Simulation summary

r²SCAN+U run on Cu2NiO5Si in C2/m, (001) slab, O termination above 2 Cu, from the bulk band edges finished: ionization potential = 5.68 eV
r2SCAN run on Ag2F8GeSr in P2/m, (001) slab, 3 F termination above SrGe, from the bulk band edges finished: ionization potential = 6.38 eV